DFT results

With transition-state theory on r²SCAN+rVV10, we obtain for 1-octanethiol adsorbed on amorphous SiO2 with 4.1 OH per nm² (2.90 nm² cell, gas at 10 Pa) (remark: not checked against measurements; one patch of a glass that a learned potential made; the slab has a lower form) a log10 of the equilibrium fractional coverage by the intact molecule, ignoring reactions (250 °C) of -5.2. Calculations on Si$_{2}$Cl$_{6}$(ads) on IrSi(011) (b < a < c setting) with outermost Si layer with r²SCAN+rVV10//rev-vdW-DF2 (remark: the same calculation in rev-vdW-DF2 missed its lab check on binding energies) yield a harmonic free energy of adsorption at 10 Pa (200 °C) of 0.64 eV, a harmonic free energy of adsorption at 10 Pa (300 °C) of 0.90 eV and a harmonic free energy of adsorption at 10 Pa (400 °C) of 1.15 eV. Calculations on a knocked-on silicon atom in hexagonal SiC (P6$_{3}$mc, no. 186) (4H polytype, on one of the polytype's inequivalent sites, bonded to 4 C, 192-atom cell at 0 K, kicked along [1 -0.01 -0.99 -0.23], 4° from pointing at a bonded neighbour, on a line that passes 0.1 Å from the C atom 1.9 Å ahead, one trajectory after a recoil of 20.6 eV) with r²SCAN molecular dynamics yield a kinetic energy of the struck atom (at 37.42 fs) of 0.49 eV, a kinetic energy of the struck atom (at 54.77 fs) of 1.05 eV, a kinetic energy of the struck atom (at 84.02 fs) of 0.19 eV, a kinetic energy of the struck atom (at 123 fs) of 0.23 eV, a kinetic energy of the struck atom (at 184.74 fs) of 0.06 eV and a kinetic energy of the struck atom (at 275.71 fs) of 0.04 eV. With HSE06 ΔSCF on r²SCAN+rVV10 geometries, we obtain for a surface Hf atom (bonded to 6 O, and to F of the adsorbate; 1.1 Å below the adsorbate-free surface's top heavy atom) beside intact adsorbed CF4 on bare m-HfO$_{2}$($\bar{1}$11) surface (coverage 0.76 per nm²) (remark: its lab check passed, but had no case like this; less sure for a transition metal in a compound) a core-level Hf 4f7/2 binding-energy shift (relative to the substrate's own line) of 0.33 eV.